Calculated properties

Crystal & Case & Functional & Remark & O K-edge XANES onset shift (same atom, with defect minus without) [eV] & O K-edge absorption centroid shift relative to the same atom without the defect [eV] \\
\hline
amorphous In-Zn-O with In:Zn = 1:3 & O atom (of a hydroxyl; neighbours Zn at 1.94 Å (which has 4 O), Zn at 1.97 Å (4 O), Zn at 2.09 Å (4 O); H at 1.015 Å; 1.02 Å from the defect) at interstitial H (charge +1; as a hydroxyl; nearest metals Zn at 2.4 Å, Zn at 2.5 Å, Zn at 2.5 Å, Zn at 2.5 Å and In at 2.6 Å) & r2SCAN with half a core hole & such values missed their lab check; a learned potential made the glass & 1.98 & 1.64 \\
amorphous 2:1:1 indium-gallium-zinc oxide & O atom (neighbours Zn at 1.92 Å (which has 4 O), Zn at 2.08 Å (4 O), In at 2.14 Å (5 O), In at 2.15 Å (5 O); 3.33 Å from the defect) at an O vacancy (charge +2; the missing O was bonded to 3 In and 1 Zn; nearest metals Zn at 2.1 Å, In at 2.2 Å, In at 2.8 Å, In at 2.9 Å and Ga at 3.1 Å) & r2SCAN with a full core hole & such values missed their lab check; a learned potential made the glass; includes a lasting rearrangement of the glass & 0.22 & -0.03 \\
amorphous 1:3:2 indium-gallium-zinc oxide & O atom (neighbours Ga at 1.90 Å (which has 3 O), Ga at 1.91 Å (4 O), Zn at 2.17 Å (5 O), In at 2.19 Å (5 O); 2.96 Å from the defect) at an O vacancy (charge 0; the missing O was bonded to 1 In and 2 Ga; nearest metals Ga at 1.5 Å, Ga at 1.6 Å, In at 2.7 Å, Zn at 3.3 Å and In at 3.5 Å) & LAK with a full core hole on r2SCAN geometries & such values missed their lab check; a learned potential made the glass & -0.38 & 0.04 \\
amorphous InGaZnO4 & O atom (of a hydroxyl; neighbours Ga at 1.92 Å (which has 4 O), In at 2.21 Å (6 O), Zn at 2.29 Å (5 O); H at 0.982 Å; 0.98 Å from the defect) at interstitial H (charge +1; as a hydroxyl; nearest metals Zn at 2.2 Å, Ga at 2.3 Å, In at 2.4 Å, In at 2.6 Å and Zn at 2.7 Å) & LAK with a full core hole on r2SCAN geometries & such values missed their lab check; a learned potential made the glass & 2.26 & 0.92 \\